First-principles data

We ran r2SCAN+rVV10 on a substrate-free ZrO₂ film with a thickness of 5 cation layers, cut parallel to the (111) plane of the polar Pca21 crystal (in-plane lattice biaxially strained by -3%, c is the polar axis, negative face decorated with H⁺ and positive face with OH⁻, each at 1 per 43 Å²) (remark: not checked against measurements) and found that its effective coordination number in cation layer 1 (counted from the polarization's positive face) is 6.1, its effective coordination number in cation layer 2 (counted from the polarization's positive face) is 6.7, its effective coordination number in cation layer 3 (counted from the polarization's positive face) is 6.8, its effective coordination number in cation layer 4 (counted from the polarization's positive face) is 6.7 and its effective coordination number in cation layer 5 (counted from the polarization's positive face) is 5.9.
When a substrate-free HfO₂ film with a thickness of 8 cation layers, cut parallel to the (101) plane of the polar Pca21 crystal (polarization along c, 1 OH⁻ adsorbed on the positive surface and 1 H⁺ on the negative surface per 36 Å² cell) is calculated with r2SCAN+rVV10 (remark: not checked against measurements), the effective coordination number in cation layer 1 (counted from the polarization's positive face) is 5.3, the effective coordination number in cation layer 2 (counted from the polarization's positive face) is 6.8, the effective coordination number in cation layer 3 (counted from the polarization's positive face) is 6.8, the effective coordination number in cation layer 4 (counted from the polarization's positive face) is 6.7, the effective coordination number in cation layer 5 (counted from the polarization's positive face) is 6.8 and the effective coordination number in cation layer 6 (counted from the polarization's positive face) is 6.8.